Computed values

Experiment gives Al0.5Ga0.5Sb (alloy, F-43m) a Knoop hardness of 335 kgf/mm² (polycrystal). Within GGA-PBEsol, GaAlSb2 (space group I-42d) is found to have an empirically predicted hardness HV of 4.534 GPa, a longitudinal wave velocity of the polycrystalline aggregate of 4.369 km/s, a polycrystalline shear wave velocity of 2.481 km/s and a ΘD (elastic) of 267.4 K. In experiments on GaSb (F-43m), the microindentation hardness is 4.48 GPa, the longitudinal speed of sound is 4.3 km/s, the transverse speed of sound is 2.52 km/s and the Debye temperature is 266 K (zincblende, 300 K). zinc-blende GaSb (space group F-43m) was studied in PET-OMAD-S (machine-learned potential), where its empirically predicted hardness HV equals 3.973 GPa, its longitudinal wave velocity of the polycrystalline aggregate equals 3.861 km/s, its polycrystalline shear wave velocity equals 2.172 km/s and its ΘD (elastic) equals 235.5 K. B4AsP3 (space group No. 215) was studied in GFN1-xTB (tight binding), where its empirically predicted hardness HV equals 20.07 GPa, its longitudinal wave velocity of the polycrystalline aggregate equals 9.697 km/s, its polycrystalline shear wave velocity equals 6.097 km/s and its ΘD (elastic) equals 866.7 K. Within GGA-PBEsol, Ga2Al2PSbAs2 (space group Fmm2) is found to have an empirically predicted hardness HV of 5.968 GPa, a longitudinal wave velocity of the polycrystalline aggregate of 5.262 km/s, a polycrystalline shear wave velocity of 3.001 km/s and a ΘD (elastic) of 346.9 K. Al2InGa2As5 (space group No. 8) was studied in GGA-PBEsol, where its empirically predicted hardness HV equals 5.682 GPa, its longitudinal wave velocity of the polycrystalline aggregate equals 4.957 km/s, its polycrystalline shear wave velocity equals 2.807 km/s and its ΘD (elastic) equals 323.3 K. In5GaN2P2As2 (space group P1) was studied in GGA-PBEsol, where its empirically predicted hardness HV equals 5.168 GPa, its longitudinal wave velocity of the polycrystalline aggregate equals 4.660 km/s, its polycrystalline shear wave velocity equals 2.449 km/s and its ΘD (elastic) equals 293.6 K. Within GGA-PBEsol, Sn4Ge2Si3C3 (space group No. 1) (remark: doubtful: it relaxed to a cell whose proportions differ from the given one's by over 8%) is found to have an empirically predicted hardness HV of 6.447 GPa, a longitudinal wave velocity of the polycrystalline aggregate of 5.168 km/s, a polycrystalline shear wave velocity of 2.850 km/s and a ΘD (elastic) of 351.4 K. Within GGA-PBEsol, Ga3AlPN3 (space group No. 6) is found to have an empirically predicted hardness HV of 12.44 GPa, a longitudinal wave velocity of the polycrystalline aggregate of 7.248 km/s, a polycrystalline shear wave velocity of 4.088 km/s and a ΘD (elastic) of 575.5 K. Al3BSbAs3 (space group No. 38) was studied in GGA-PBEsol, where its empirically predicted hardness HV equals 6.784 GPa, its longitudinal wave velocity of the polycrystalline aggregate equals 5.693 km/s, its polycrystalline shear wave velocity equals 3.274 km/s and its ΘD (elastic) equals 388.1 K. In3GaAlP5 (space group No. 8) was studied in GGA-PBEsol, where its empirically predicted hardness HV equals 5.721 GPa, its longitudinal wave velocity of the polycrystalline aggregate equals 5.396 km/s, its polycrystalline shear wave velocity equals 2.980 km/s and its ΘD (elastic) equals 346.6 K. Within PET-MAD-S 1.6 (machine-learned potential), Al4N3P (space group P-43m) is found to have an empirically predicted hardness HV of 15.27 GPa, a longitudinal wave velocity of the polycrystalline aggregate of 10.10 km/s, a polycrystalline shear wave velocity of 5.825 km/s and a ΘD (elastic) of 827.4 K. Within GGA-PBEsol, InGa5N4As2 (space group No. 1) is found to have an empirically predicted hardness HV of 9.515 GPa, a longitudinal wave velocity of the polycrystalline aggregate of 5.803 km/s, a polycrystalline shear wave velocity of 3.208 km/s and a ΘD (elastic) of 430.3 K. Within GGA-PBEsol, Ga2Al2In3P7 (space group No. 44) is found to have an empirically predicted hardness HV of 6.136 GPa, a longitudinal wave velocity of the polycrystalline aggregate of 5.715 km/s, a polycrystalline shear wave velocity of 3.182 km/s and a ΘD (elastic) of 374.8 K. Within GGA-PBEsol, Al6As5N (space group No. 157) is found to have an empirically predicted hardness HV of 6.503 GPa, a longitudinal wave velocity of the polycrystalline aggregate of 6.125 km/s, a polycrystalline shear wave velocity of 3.374 km/s and a ΘD (elastic) of 411.5 K. Within GGA-PBEsol, GaB4As3PSb (space group No. 1) is found to have an empirically predicted hardness HV of 14.72 GPa, a longitudinal wave velocity of the polycrystalline aggregate of 6.872 km/s, a polycrystalline shear wave velocity of 4.297 km/s and a ΘD (elastic) of 566.1 K. Within DFT-LDA, Ga4AsPSb2 (space group No. 82) is found to have an empirically predicted hardness HV of 6.309 GPa, a longitudinal wave velocity of the polycrystalline aggregate of 4.766 km/s, a polycrystalline shear wave velocity of 2.778 km/s and a ΘD (elastic) of 317.7 K. Within GGA-PBEsol, B4As3P (space group P-43m) is found to have an empirically predicted hardness HV of 20.43 GPa, a longitudinal wave velocity of the polycrystalline aggregate of 8.325 km/s, a polycrystalline shear wave velocity of 5.344 km/s and a ΘD (elastic) of 741.3 K. Within GGA-PBEsol, GaAl3Sb3As (space group No. 25) is found to have an empirically predicted hardness HV of 4.737 GPa, a longitudinal wave velocity of the polycrystalline aggregate of 4.688 km/s, a polycrystalline shear wave velocity of 2.648 km/s and a ΘD (elastic) of 290.8 K. InB4PSb3As (space group No. 1) was studied in GGA-PBEsol, where its empirically predicted hardness HV equals 11.05 GPa, its longitudinal wave velocity of the polycrystalline aggregate equals 5.787 km/s, its polycrystalline shear wave velocity equals 3.529 km/s and its ΘD (elastic) equals 444.5 K. Within GGA-PBEsol, Sn2SiC3 (space group No. 44) is found to have an empirically predicted hardness HV of 16.77 GPa, a longitudinal wave velocity of the polycrystalline aggregate of 7.142 km/s, a polycrystalline shear wave velocity of 4.291 km/s and a ΘD (elastic) of 588.6 K.